First-principles data

We ran r²SCAN+rVV10 on the potassium lithium cerium bromide KLiCeBr6 in P-31c, no. 163 and found that its volume is 33.7 Å³ per atom. When Mg2ZrRh4Sn in P4/mmm is calculated with r2SCAN, the volume is 15.8 Å³ per atom. When WMo3Te6Se2 in P3m1, no. 156 is calculated with r²SCAN+rVV10, the volume is 24.3 Å³ per atom. When YIr3B in Pm-3m is calculated with r2SCAN, the volume is 14.8 Å³ per atom. When the cadmium gallium chloride CdGaCl3 in Pnma, no. 62 is calculated with r²SCAN+rVV10, the volume is 24.9 Å³ per atom. We ran r²SCAN+U+rVV10 on Fe(H3PO4)2(H2PO4)2 in P-1, no. 2 and found that its volume is 9.4 Å³ per atom. We ran r²SCAN+rVV10 on CsHF in I4/mmm, no. 139 and found that its volume is 22.1 Å³ per atom. We ran r2SCAN on MoRh5Pt6 intermetallic in Immm, no. 71 and found that its volume is 14.6 Å³ per atom.